Calculated properties

crystal & space group & case & method & remark & result & measured \\
\hline
Ru₄NiPt₃Al₈ & I4/mmm & - & DFT (PBEsol) & - & ΔH_f -0.88 eV per atom & - \\
Cd₂ZnS₂Te & P3m1 & (112̄0) face, film thickness 10.4 Å & HSE03+SOC & - & ionization energy 5.47 eV & - \\
FeIr₄Al₃ & P4/mmm & Fe_Al⁰ (site 3 of 3), 32-atom simulation cell, with respect to the elemental phases & MACE-MPA-0 (machine-learned potential) & - & energy of formation 1.99 eV & - \\
CuZn3InS5 & P1 & - & DD-r²SCANH & - & computed largest gap near E_F 2.544 eV; computed energy of the lowest unoccupied state relative to the highest occupied state 2.544 eV & - \\
CdAl₄Sb₂As₂Se & Pm & - & hybrid DFT (HSE06) & doubtful: it includes the strain energy of another functional's geometry & mixing energy relative to CdAl₄As₄Se and CdAl₄Sb₄Se in the R3m structure 23.65 meV per atom & - \\
TaW5Mo6 & Immm & neutral Mo vacancy (next to 2 Ta and 6 W), 24-atom cell, from the pure elements & PET-MAD-S 1.6 (machine-learned potential) & - & energy of formation 3.35 eV & - \\
fcc ruthenium monohydride & - & (1 1 0) face, film thickness 8.4 Å & DFT (PBEsol) & - & D(E) averaged from about 0.2 eV below to about 0.2 eV above E_F 0.611 states/eV per atom & - \\
Mn₂CoZn & - & slab cut parallel to the (110) plane, approx. thickness 8 Å, Mg instead of the outermost Zn & DFT (PBEsol) & - & D(E) averaged from about 0.2 eV below to about 0.2 eV above E_F 1.194 states/eV per atom; degree of spin polarisation around E_F 8.80 %; maximum spin magnetic moment on a single atom 3.354 μB & - \\
Ta2NbWS8 & P3m1 & neutral S vacancy (site 8 of 8), 48-atom cell, from the pure elements & rVV10 & - & energy of formation 3.69 eV & - \\
V₂Mo & I4/mmm & (1 1 0) face, film thickness 6.4 Å & DFT (LDA) & - & D(E) averaged from about 0.2 eV below to about 0.2 eV above E_F 1.353 states/eV per atom & - \\
Zn₃S₂Se & P31m & (101̄0) face, film thickness 17.3 Å & r²SCAN+SOC & - & computed band gap E_g 2.54 eV & - \\
Au4Ag & I4/mmm & neutral Ag interstitial, 25-atom cell & DFT (PBEsol) & - & D(E) averaged from about 0.4 eV below to about 0.4 eV above E_F 0.258 states/eV per atom & - \\
La2Ni2Ag & P4/mbm & (101) surface, 8.5 Å film & hybrid DFT (HSE06) & doubtful & D(E) averaged from about 0.2 eV below to about 0.2 eV above E_F 0.685 states/eV per atom & - \\
Pb₄Cd₃S₅Te₂ & Cm & - & DFT (LDA) & doubtful: it includes the strain energy of another functional's geometry & ΔH_f -0.47 eV per atom & - \\
CrNi₃ & P6₃/mmc & Ni_Cr⁰, 24-site supercell & hybrid DFT (HSE06) & - & D(E) averaged from about 0.4 eV below to about 0.4 eV above E_F 0.400 states/eV per atom; degree of spin polarisation around E_F -24.59 %; total magnetization of the cell 8.603 μB; maximum spin magnetic moment on a single atom 3.601 μB & - \\
ScAuSn & P6₃mc & (101̄0) face, film thickness 11.8 Å & hybrid DFT (HSE06) & - & D(E) averaged from about 0.2 eV below to about 0.2 eV above E_F 0.281 states/eV per atom & - \\
ordered Cd₀.₂Hg₀.₆Zn₀.₂Se & Imm2 & (1 0 0) face, film thickness 8.5 Å & hybrid DFT (HSE06) & - & ionization energy 5.93 eV & - \\
PdPt3Te7Se & P1 & - & hybrid DFT (HSE06) & - & computed band gap E_g 0.00 eV & - \\
palladium(II) selenite (PdSeO₃) & - & v_Se⁰ in a sheet, 40-site supercell & DFT (PBEsol) & doubtful & computed largest gap near E_F 0.299 eV & - \\
VCoNi₂Si₅ & Imm2 & (1 0 0) face, film thickness 5.7 Å & vdW-DF3-opt2 & - & work function Φ 4.97 eV & - \\
fluorite neptunia & - & (3 1 1) face, film thickness 8.0 Å & DFT (PBEsol) & - & maximum spin magnetic moment on a single atom 2.732 μB & - \\
calcium fluorotitanate (CaTiF₆) & Fm3̄m & (0 0 1) face, film thickness 12.3 Å & DFT (r2SCAN) & - & ionization energy 9.71 eV & - \\
Sc₆Te₃S₂ & C2 & - & HSEsol+SOC & - & computed band gap E_g 0.00 eV & - \\
ZrNbRu2 & Fm-3m & neutral Zr-on-Ru antisite, 32-atom cell & DFT (r2SCAN) & - & D(E) averaged from about 0.4 eV below to about 0.4 eV above E_F 0.702 states/eV per atom & - \\
Cd₃Zn₃Se₂Te₄ & P3m1 & Ga_Cd (site 1 of 3), substitution level 1/12 & MACE-MPA-0 (machine-learned potential) & - & substitution energy E_sub 0.24 eV & - \\
gallium monophosphide (GaP) & R3̄m & - & WC & doubtful: it includes the strain energy of another functional's geometry & ΔH_f -0.28 eV per atom & GaP (F-43m): formation enthalpy -103.8 kJ/mol (from red phosphorus) \\
filled skutterudite EuFe₄P₁₂ & - & Cr_Fe, substitution level 1/8 & PBEsol+SOC & - & D(E) averaged from about 0.4 eV below to about 0.4 eV above E_F 0.606 states/eV per atom; total magnetization of the cell 15.21 μB; maximum spin magnetic moment on a single atom 6.321 μB; largest magnitude of the atomic orbital moment μ_L 0.466 μB & - \\
ScCuSe₂ & C2/m & (1 0 0) face, film thickness 12.5 Å & DFT (PBEsol) & - & computed band gap E_g 0.40 eV & - \\
CaGaAl₂ & - & slab cut parallel to the (001) plane, ca. 11 Å thick, in the ordered crystal's own setting, outermost Al sites occupied by Sn & DFT (LDA) & - & work function Φ 4.06 eV & - \\
V₁₁Ru & C2/m & Hf_V (site 3 of 5), substitution level 1/22 & DFT (LDA) & doubtful: it includes the strain energy of another functional's geometry & substitution energy E_sub 0.89 eV & - \\
TiP₂O₆F₂ & P3̄m1 & two-dimensional structure, 1L & r²SCAN+D3(BJ) & - & ΔH_f -2.77 eV per atom & - \\
Sr₂CuOsO₆ & I4/m & (1 0 0) face, film thickness 8.0 Å & hybrid DFT (HSE06) & - & maximum spin magnetic moment on a single atom 0.675 μB & - \\